DFT results

* Al4 Au3 Ge1 La2 in P-4m2, La_i^{×} defect, 30-atom host supercell: HSE06 electronic DOS in a window of about ±0.4 eV centered on the Fermi energy 0.279 states/eV per atom
* LaZn5Ga7 in C2: HLE17 (remark: doubtful) electronic DOS in a window of about ±0.4 eV centered on the Fermi energy 0.458 states/eV per atom
* Eu2Sn2O7 pyrochlore: MS0 electronic DOS in a window of about ±0.4 eV centered on the Fermi energy 0.290 states/eV per atom, spin polarisation near the Fermi level 99.42 %, largest single-site spin moment (m_max) 5.976 Bohr magnetons
* Sr4BiP2 in I-42d: SG4 electronic DOS in a window of about ±0.4 eV centered on the Fermi energy 0.755 states/eV per atom
* N1 Si1 Zr3 in Cmcm: PBEsol electronic DOS in a window of about ±0.4 eV centered on the Fermi energy 0.500 states/eV per atom
* Ir1 O2 in P42/mnm, Se_Ir defect, Se doping level: 12.5%: r2SCAN electronic DOS in a window of about ±0.4 eV centered on the Fermi energy 0.458 states/eV per atom
* Mo5 Ta6 W1 in C2/m, Hf_Mo defect (site 3 of 3), substitution level 1/10: PBEsol electronic DOS in a window of about ±0.4 eV centered on the Fermi energy 0.799 states/eV per atom
* WC-type RuB, Zn_Ru defect, Zn doping level: 12.5%: PBEsol electronic DOS in a window of about ±0.4 eV centered on the Fermi energy 0.246 states/eV per atom
* As1 Sc2 Te1 in C2/m: rMS-RPBEl electronic DOS in a window of about ±0.4 eV centered on the Fermi energy 0.441 states/eV per atom
* ordered CaGa0.5Al0.5 in Cmcm, Zn_Al defect, substitution level 1/8: rev-vdW-DF2 electronic DOS in a window of about ±0.4 eV centered on the Fermi energy 0.597 states/eV per atom
* Cu4 Hf3 Si2 in P-62m, Hf_Cu^{×} defect (12-fold site), 27-atom host supercell: r2SCAN electronic DOS in a window of about ±0.4 eV centered on the Fermi energy 0.419 states/eV per atom
* Y2Au3AgGa4 in P-4m2, neutral Au-on-Ga antisite (site 3 of 3), 30-atom cell: PBEsol electronic DOS in a window of about ±0.4 eV centered on the Fermi energy 0.469 states/eV per atom
* Sc4GeC2Bi in P-6m2, P substituting for C, 1 in 8: vdW-DF2 (remark: doubtful: the cells may differ in a second way, such as a distortion that only some of them made, so their differences needn't come from the stated change) electronic DOS in a window of about ±0.4 eV centered on the Fermi energy 0.339 states/eV per atom
* Hf3Ta2NbN6 in P3m1, C substituting for N (site 4 of 6), 1 in 24: r2SCAN electronic DOS in a window of about ±0.4 eV centered on the Fermi energy 0.278 states/eV per atom
* C2 N3 Sc8 in C2/m, P_C defect, substitution level 1/4: HSE06 electronic DOS in a window of about ±0.4 eV centered on the Fermi energy 0.329 states/eV per atom
* Ir1 Ru1 Sc1 Ta1 in F-43m, V_Sc^{×} defect, 32-atom host supercell: LDA electronic DOS in a window of about ±0.4 eV centered on the Fermi energy 0.774 states/eV per atom